DFT results

According to r²SCAN, Li2 Na2 Np1 O5 [Cm, monoclinic] has a K_0 of 65 GPa.
According to GGA-PBEsol, Fe1 Sc6 Zn5 [Immm, orthorhombic] has a K_0 of 90 GPa.
According to r²SCAN, As3 Ba1 [C2/m, monoclinic] has a K_0 of 39 GPa.
At the GGA-PBEsol level, galena (PbS) [Fm-3m] shows a K_0 of 60 GPa. When PbS (Fm-3m) is measured, the bulk modulus is 52.9 GPa.
According to PET-MAD-S 1.6 (machine-learned potential), Be1 S1 Se3 Zn3 [R3m, rhombohedral] has a K_0 of 67 GPa.
At the SevenNet-l3i5 (machine-learned potential) level, Ru3Pt3Ag4Cu4 [P-1] shows a K_0 of 151 GPa.
According to PET-MAD-S 1.6+D3(BJ) (machine-learned potential), SiS2 [P21/c] has a K_0 of 19 GPa.
According to MACE-MPA-0 (machine-learned potential), Hf1 Nb1 Pd1 [P4/nmm, tetragonal] has a K_0 of 135 GPa.
At the PET-MAD-S 1.6+D3(BJ) (machine-learned potential) level, Al2 Ga1 In1 Se3 Te1 [Pm, monoclinic] shows a K_0 of 24 GPa.
According to PET-OMat-S (machine-learned potential), Co1 Ge1 Ni1 Si1 [Pmm2, orthorhombic] (remark: doubtful: it relaxed to a cell whose proportions differ from the given one's by over 8%) has a K_0 of 165 GPa.
At the GGA-PBEsol level, Pd5 Pt2 [C2/m, monoclinic] shows a K_0 of 229 GPa.
At the GGA-PBEsol level, CaMoO4 [P4/nbm] shows a K_0 of 83 GPa. Experimentally, CaMoO4 (scheelite, I41/a) has a bulk modulus of 81.5 GPa (298 K, isothermal, K' fixed at 4, high-pressure X-ray diffraction).